Calculated properties

[DD-r2SCAN] BN (F-43m), C on B's site next to O on N's site, in its lowest form at each charge (remark: not checked against measurements): relaxation volume (charge 0) = 1.6 Å³, slope of the formation energy with tensile biaxial strain in the (001) plane (charge 0) = -64 meV/%, slope of the formation energy with tensile strain under uniaxial stress along [110] (charge 0, minimum over orientations) = -133 meV/%, slope of the formation energy with tensile strain under uniaxial stress along [110] (charge 0, maximum over orientations) = 68 meV/%
[binary-encounter-Bethe (BEB) theory on G0W0 levels//ωB97X-D3(BJ)] gaseous CoOCl, name: chlorooxocobalt (remark: not checked against measurements): electron-impact ionization rate coefficient (Maxwellian electrons, kT = 2 eV) = 1.2e-16 m³/s, electron-impact ionization rate coefficient (Maxwellian electrons, kT = 3 eV) = 1.2e-15 m³/s, electron-impact ionization rate coefficient (Maxwellian electrons, kT = 5 eV) = 9e-15 m³/s, electron-impact ionization rate coefficient (Maxwellian electrons, kT = 10 eV) = 5e-14 m³/s